NbTaCu6Te8 in P-4m2; r²SCAN+rVV10; n(Cu 3d) per atom summed over filled states 9.8; occupied Cu 3d band centre relative to the VBM -2.57 eV; n(Ta 5d) per atom summed over filled states 4.1; occupied Ta 5d band centre relative to the VBM -2.66 eV; n(Nb 4d) per atom summed over filled states 4.4; occupied Nb 4d band centre relative to the VBM -2.57 eV
Pt8Pd2Rh in C2/m; r²SCAN; Rh–Pt nearest-neighbor distance 2.74 Å; first-neighbor distance r(Pt–Pt) 2.75 Å; first-neighbor distance r(Pd–Pd) 2.77 Å
C4H6DyFO6 in C2/m; r²SCAN+rVV10 shifted to the HSE06 gap (remark: 4f levels left out); direct absorption onset at α = 1 μm⁻¹ 6.85 eV; computed excess of the optical onset over the energy gap 0.25 eV; direct absorption onset at α = 10 μm⁻¹ 7.33 eV; α at 589 nm (direct transitions only) 0.00 per μm; theoretical maximum power conversion efficiency of a 0.5 μm thick solar cell from direct absorption 0.0 %
C16H18Cu3N2O18P4 in P-1; r²SCAN+rVV10; K0 30 GPa
C15H14N4O5 in P-1; r²SCAN+rVV10 shifted to the HSE06 gap; refractive index extrapolated to infinite wavelength 1.81; electronic dielectric constant 3.28; refractive index at 589 nm 1.89; long-wavelength refractive-index anisotropy 0.506; Δn at 589 nm 0.636; Abbe coefficient 12
CuCs2PS4 in Fddd; r²SCAN+rVV10; effective electron mass in the b direction 0.73 m₀; electron effective mass along the c axis 0.83 m₀; effective mass of electrons along the crystallographic a axis 0.99 m₀
CuLi2As2 in C2/m; r²SCAN; volume 16.6 Å^3/atom
Cu3Ga in P63/mmc; r²SCAN; CIELAB lightness L* 82; CIE a* 15; colour coordinate b* 14; C* (CIELAB color) 21
UCe2Na2Se6 in C2/m; r²SCAN+rVV10; m(U) 2.00 Bohr magnetons
Al3PdNi2Hf3 in P-62m; r²SCAN; ħω_p (intraband, unscreened) 2.98 eV; lowest of the three principal unscreened plasma energies 1.13 eV; lowest-energy plasmon 16.78 eV; fraction of incident sunlight absorbed by an opaque specimen 43 %; visible light transmittance of a 10 nm film 15 %; hyperbolic spectral bandwidth Δ(ħω) 0.33 eV
Zn4Au3Cu2 in Immm; r²SCAN; absorptive part of the interband relative permittivity at 3 eV 9.8; absorptive part of the interband relative permittivity at 5 eV 4.6
Fe2Cs4O5 in C2/c; HSE; computed smallest direct gap 3.92 eV
Pd4Sc3Ca in P4/mmm; r²SCAN; n(Sc 3d) per atom summed over filled states 1.7; occupied Sc 3d band center relative to the Fermi level -2.47 eV; n(Pd 4d) per atom summed over filled states 9.4; occupied Pd 4d band center relative to the Fermi level -3.52 eV
ZnCdMg14O16 in Pmmm; r²SCAN; mean atoms-in-molecules (AIM) basin volume for Mg 4.5 Å³; mean atoms-in-molecules (AIM) basin volume for Cd 12.2 Å³; mean atoms-in-molecules (AIM) basin volume for Zn 8.3 Å³; mean atoms-in-molecules (AIM) basin volume for O 14.0 Å³
C10H12INO6S in P1; r²SCAN+rVV10; n(N 2p) per atom summed over filled states 3.9; occupied N 2p band centre relative to the VBM -4.17 eV; n(S 3p) per atom summed over filled states 1.6; occupied S 3p band centre relative to the VBM -6.89 eV; n(I 5p) per atom summed over filled states 2.6; occupied I 5p band centre relative to the VBM -4.66 eV
Ta2Be17 in R-3m; r²SCAN; ħω_p (intraband, unscreened) 4.48 eV; lowest of the three principal unscreened plasma energies 4.37 eV; lowest-energy plasmon 20.34 eV; fraction of incident sunlight absorbed by an opaque specimen 44 %; visible light transmittance of a 10 nm film 26 %; hyperbolic spectral bandwidth Δ(ħω) 0.00 eV
TiPd4Cu in C2/m; r²SCAN; 11 component of the elastic stiffness tensor in Voigt notation 223 GPa; 12 component of the elastic stiffness tensor in Voigt notation 175 GPa; 13 component of the elastic stiffness tensor in Voigt notation 118 GPa; 22 component of the elastic stiffness tensor in Voigt notation 222 GPa; 23 component of the elastic stiffness tensor in Voigt notation 159 GPa; 33 component of the elastic stiffness tensor in Voigt notation 271 GPa
Au6MgY in C2/m; r²SCAN; Mg–Au nearest-neighbor distance 2.85 Å; first-neighbor distance r(Au–Au) 2.89 Å; Y–Au nearest-neighbor distance 2.98 Å
cubic K2SiF6 in Fm-3m; r²SCAN; K-site Vzz 0.00 ×10²¹ V/m²; Si-site Vzz 0.00 ×10²¹ V/m²; F-site Vzz 10.6 ×10²¹ V/m²; (Vxx − Vyy)/Vzz at the F site 0.00
YTeI in Pmmn; r²SCAN+rVV10; effective electron mass in the b direction 0.63 m₀; effective mass of electrons along the crystallographic a axis 0.68 m₀; electron effective mass along the c axis 1.2 m₀
Sn2Ca8Ge in C2/m, Sn-119 Mossbauer data; r²SCAN; Sn IS vs. CaSnO3 or SnO2 1.84 mm/s
Sn2Ca3Si4O14 in C2/c; r²SCAN; n(Sn 5s) per atom summed over filled states 1.1; occupied Sn 5s band centre relative to the VBM -4.88 eV; n(Sn 5p) per atom summed over filled states 1.0; occupied Sn 5p band centre relative to the VBM -4.45 eV; n(Si 3p) per atom summed over filled states 0.9; occupied Si 3p band centre relative to the VBM -5.95 eV
Ag5Br5Cl2 in P-1; r²SCAN+rVV10; mean atoms-in-molecules (AIM) basin volume for Ag 18.9 Å³; mean atoms-in-molecules (AIM) basin volume for Br 29.1 Å³; mean atoms-in-molecules (AIM) basin volume for Cl 26.6 Å³
Al4Ag2Sr3 in C2/m; r²SCAN; volume 26.9 Å^3/atom